First-principles data

| compound | space group | method | result |
|---|---|---|---|
| SrBi6V4O20 | P-1 | r2SCAN | occupation n_6s per Bi atom 1.8; occupied Bi 6s band centre relative to the VBM -7.91 eV; occupation n_6p per Bi atom 1.3; occupied Bi 6p band centre relative to the VBM -3.54 eV; occupation n_3d per V atom 3.0; occupied V 3d band centre relative to the VBM -3.33 eV |
| AcMgPtZn2 | Imm2 | r2SCAN | hyperbolic window width 0.00 eV; average interband ε₂ between 800 and 2500 nm 47 |
| RhTe2Br | C2/m | r²SCAN+rVV10 | volume per atom 27.2 A^3/atom |
| MgPd2Ga2 | P4/mbm | r2SCAN | occupation n_4d per Pd atom 9.3; palladium 4d band centre (filled states only, Fermi level at zero) -3.85 eV; occupation n_4s per Ga atom 1.1; gallium 4s band centre (filled states only, Fermi level at zero) -7.67 eV; occupation n_4p per Ga atom 2.5; gallium 4p band centre (filled states only, Fermi level at zero) -3.94 eV |
| Ti4CuAl3 | Pmma | r2SCAN | largest sphere-integrated spin magnetisation 0.74 μ_B; energy of the lowest competing magnetic order relative to the lowest altermagnetic order -19 meV per magnetic atom |
| Bi25FeO39 | P1 | r²SCAN+U | second-order elastic constant C24 1.9 GPa; second-order elastic constant C25 1.8 GPa; second-order elastic constant C26 13.6 GPa; second-order elastic constant C34 4.5 GPa; second-order elastic constant C35 0.4 GPa; second-order elastic constant C36 -6.1 GPa |
| K2CoCl4F2 | C2/m | r²SCAN+U shifted to the HSE06 gap | refractive index (589 nm, nearly ⊥ bc plane) 1.74; refractive index at 589 nm at 7° to the c axis 2.43; b-axis refractive index at 589 nm 2.49 |
| Ni5Sb | Cmme | r2SCAN | net magnetization 0.00 μB per atom |
| Ti5GeSb2 | I4/mcm | r2SCAN | volume-normalised absorption cross-section of a small spherical particle in water over 400–700 nm 15 μm²/μm³; volume-normalised absorption cross-section of a small spherical particle in water over 700–1350 nm 6.1 μm²/μm³ |
| KH3PO3F | P2_1/c | r2SCAN | second-order elastic constant C46 0.6 GPa |
| BaMg2As2 | I4/mmm | r²SCAN+rVV10 shifted to the HSE06 gap | computed onset–gap separation (E_onset − E_gap) 0.92 eV; optical absorption edge at 10 μm⁻¹ (direct transitions only) 2.66 eV; 589 nm absorption coefficient due to k-conserving transitions 4.1 per μm; limiting efficiency of a 0.5-micrometre-thick solar cell based on the direct absorption spectrum 10.9 % |
| Ag6ZnGa5 | C2/m | r2SCAN | nearest-neighbour Ag–Ga distance 2.75 Å; nearest-neighbour Ag–Zn distance 2.76 Å |
| Hg2As3Br | C2/c | r²SCAN+rVV10 | occupied Br 4p band centre relative to the VBM -1.90 eV |
| tetragonal lanthanum iron arsenide oxide | - | r2SCAN | energy above hull (E_hull) 0.0 meV/atom; cohesive energy Ec 5.59 eV/atom; density 6.48 g cm⁻³ |
| RbTmCl4 | C2/c | r²SCAN+rVV10 | mean Rb Bader volume 27.8 Å^3; mean Tm Bader volume 14.1 Å^3; mean Cl Bader volume 33.5 Å^3 |
| KNpF4 | Cmmm | r2SCAN | nearest-neighbour Np–F distance 2.42 Å; nearest-neighbour K–F distance 2.68 Å |